Calculated properties

Q: What does HSE06 hybrid DFT give for La2C2N4ClF (Pm, no. 6)?
A: The calculated energy gap is 4.50 eV.

Task: estimate the HSE12s result for a (001)-oriented Ba5P4 surface (Cmce, no. 64) (film 4.2 angstroms in thickness).
Answer: calculated energy gap 0.54 eV

Q: What does GGA-PBEsol give for a (11-20)-oriented KLaSSe surface (R3m, no. 160) (film 4.3 angstroms in thickness)?
A: The calculated energy gap is 2.81 eV.

Q: What does HSE06 hybrid DFT give for a (001)-oriented Zr2RhAu6 surface (C2/m, no. 12) (film 6.2 angstroms in thickness)?
A: The calculated energy gap is 0.00 eV.

Q: What does B1WC give for Al3Ga3N5P (P1, no. 1)?
A: The calculated energy gap is 2.90 eV.

Q: What does PBEsol+DMFT give for Mn2CoS2O4 (Cm)?
A: The calculated energy gap is 0.00 eV.

Q: What does r²SCAN+SOC give for the (100) surface of Sr2PtI (P21/m) (12.3 Å film)?
A: The calculated energy gap is 0.00 eV.

Task: estimate the GGA-PBEsol result for CsK2At3 (P-3m1, no. 164).
Answer: calculated energy gap 2.95 eV

Q: What does DFT-LDA give for BaSrCdPBi (Cmc2_1, no. 36)?
A: The calculated energy gap is 0.00 eV.

Task: estimate the HSE06 hybrid DFT result for a (11-20)-oriented HfTaNb surface (P3m1, no. 156) (film 11.7 angstroms in thickness).
Answer: calculated energy gap 0.00 eV

Q: What does GGA-PBEsol give for Sr3Au2Sn2 (C2/m, no. 12)?
A: The calculated energy gap is 0.00 eV.

Q: What does GGA-PBEsol give for the (001) surface of Pt7Ag5 (C2/m) (6.9 Å film)?
A: The calculated energy gap is 0.00 eV.

Task: estimate the SOGGA result for Cr3Pd (Pm-3n, no. 223).
Answer: calculated energy gap 0.00 eV

Q: What does HISS give for RhCu3Ga3 (P6_3/m, no. 176)?
A: The calculated energy gap is 0.00 eV.

Q: What does HSE06 hybrid DFT give for the (100) surface of CdHg4S2Se3 (I-4m2) (8.5 Å film)?
A: The calculated energy gap is 1.45 eV.

Q: What does GGA-PBEsol give for Nb5Fe (P4/mmm, no. 123)?
A: The calculated energy gap is 0.00 eV.